| Compound | System | Functional | Remark | IR intensity per cell from the dynamic dipole normal to the surface [km/mol] |
|---|---|---|---|---|
| OH-terminated α-cristobalite SiO2(101) with 4.9 single Si-OH groups per nm² | band of the C-H stretch of CH bonded to two C and Hf (5 modes per cell) at the reacting site before the step O-Hf(C5H5)(OH)2* + H2O → O-Hf(OH)3* + CpH (earlier: HfCp(NMe2)3 binds at O-H and loses NMe2 as HNMe2, then H2O replaces the grafted group's NMe2 with OH, releasing HNMe2 (twice)), 1.6 nm² cell | PBEsol | not checked against measurements | 0.7 |